compound & space group & functional & electric field gradient V$_{zz}$ at Al [×10²¹ V/m²] & electric field gradient V$_{zz}$ at Sn [×10²¹ V/m²] & tin electric field gradient (EFG) asymmetry parameter \\
\hline
tetragonal Ni$_{9}$Al$_{2}$Sn intermetallic & P4/mmm & DFT-r2SCAN & 0.00 & 2.76 & 0.00 \\